{"formula": "BaPt3P3", "sg": "Pm-3n, cubic", "xc": "r²SCAN", "Ba 5d contribution to N(EF) in states per eV per Ba atom": 0.36, "Pt 5d contribution to N(EF) in states per eV per Pt atom": 0.50, "P 3p contribution to N(EF) in states per eV per P atom": 0.57}